DFT results

Crystal; System; Theory; Remark; Result
p(2×2) asymmetric-dimer reconstruction of clean Ge(100); "Mo atom (in ClMoO2; bonded to 2 O and Cl, and to 2 Ge of the surface) of the adsorbed product of the step MoO2Cl2 → MoO2Cl* + Cl*, at a coverage of 0.78/nm²"; r2SCAN on r2SCAN+rVV10 geometries; the product may have lower forms; ground-state Bader charge of Mo 1.94 e
bare Mo(110); "surface Mo atom (bonded to 10 Mo, and to O of the adsorbate; level with the adsorbate-free surface's top heavy atom; one of 2 alike) beside reacted H2O (split into OH (on Mo) and H (on Mo)), coverage 0.89 per nm²"; r2SCAN on r2SCAN+rVV10 geometries; other products may be lower; "ground-state Bader charge of Mo 0.20 e; Bader charge of Mo with the core hole (hole charge included) -0.23 e; difference between the highest and lowest initial-state Mo 3d5/2 shifts of like atoms 0.09 eV"
single Mo atom on freestanding GaS monolayer with one S vacancy in the top S layer; as adsorbed, bottom-side approach; r2SCAN+rVV10; -; "net Bader charge of Mo 0.79 e; μ_Mo (Hirshfeld) 4.33 Bohr magnetons; total magnetic moment 4 Bohr magnetons; nearest-neighbour Mo–S distance 2.57 Å"
excess Mo atom dissolved in methylated organosilicate (SiCOH), one –CH3 per Si; 0 charge state, average over supercells; r²SCAN; the glass is a bond-switching model; "Bader charge of Mo at the start of migration 1.02 e; M_tot (initial state of migration) 4 Bohr magnetons; d_min(Mo–X), X = any atom, migration initial state 1.74 Å; network deformation energy of the glass in the initial configuration of the diffusion hop 5.19 eV"
an extra Mo atom in amorphous Si2N2O; charge +1, mean over cells' lowest sites; r²SCAN; "a learned potential made the glass; the guest binds to a flaw of the glass in some cells"; "net Bader charge of Mo 1.44 e; total magnetic moment 2.3 Bohr magnetons"
Mo atom dissolved interstitially in amorphous Ru80P20; geometry-optimized from the largest cavities, site average; r²SCAN; a learned potential made the glass; "q_Bader(Mo) at the energy minimum 0.90 e; atoms-in-molecules (AIM) volume of Mo at its stable site 12.9 Å^3; local magnetic moment of Mo in the relaxed position 0.0 Bohr magnetons; nearest-neighbour distance from Mo at its equilibrium position 2.49 Å"
bare GaN(10-10); "Mo atom (in Cl2MoO2; bonded to 2 O and 2 Cl, and to N of the surface) of reacted MoO2Cl2 (split into ClMoO2 (on Ga and N) and Cl (on Ga)), coverage 1.01 per nm²"; r2SCAN on r2SCAN+rVV10 geometries; other products may be lower; ground-state Bader charge of Mo 2.46 e
clean monoclinic HfO2(-111) slab; "Mo atom (in ClMoO2; bonded to 2 O and Cl, and to 2 O of the surface) of the adsorbed product of the step MoO2Cl2 → MoO2Cl* + Cl*, at a coverage of 0.76/nm²"; r2SCAN on r2SCAN+rVV10 geometries; "the product may have lower forms; less sure, as electrons probably drifted into a level that the hole pulls down"; "Bader charge of Mo with the core hole (hole charge included) 2.24 e; gain in QTAIM electron population of the adsorbate due to the core hole (exaggerates the charge transfer) 0.66"
an extra Mo atom in organosilicate glass (SiCOH) with CH2 as a quarter of its bridges; charge +1, mean over cells; r²SCAN; the glass is a bond-switching model; "Bader charge of Mo at the start of migration 1.26 e; M_tot (initial state of migration) 3.7 Bohr magnetons; d_min(Mo–X), X = any atom, migration initial state 1.85 Å; network deformation energy of the glass in the initial configuration of the diffusion hop 3.78 eV"
hydroxylated monoclinic ZrO2 (001) facet with 7.5 μ-OH groups per nm²; "Mo atom (in ClMoO2; bonded to 2 O and Cl, and to 3 O of the surface) of the adsorbed product of the step O-H* + MoO2Cl2 → O-MoO2Cl* + HCl, at a coverage of 0.93/nm²"; r2SCAN on r2SCAN+rVV10 geometries; "the product may have lower forms; less sure, as electrons probably drifted into a level that the hole pulls down"; "Bader charge of Mo with the core hole (hole charge included) 2.37 e; gain in QTAIM electron population of the adsorbate due to the core hole (exaggerates the charge transfer) 0.58"
single Mo interstitial in H-free a-SiOC containing 9% C; charge state q = +1, lowest-energy site per supercell, averaged over supercells; r²SCAN; the glass is a bond-switching model; "net Bader charge of Mo 1.38 e; total magnetic moment 3 Bohr magnetons"
α-cristobalite SiO2(101) with 4.9 single silanols per nm²; "Mo atom (in ClMoO2; bonded to 2 O and Cl, and to O of the surface) of the adsorbed product of the step O-SiMe3* + MoO2Cl2 → O-MoO2Cl* + SiMe3Cl (earlier: SiMe3(NMe2) binds at O-H and loses NMe2 as HNMe2), coverage 0.61 per nm²"; r2SCAN on r2SCAN+rVV10 geometries; the product may have lower forms; ground-state Bader charge of Mo 2.59 e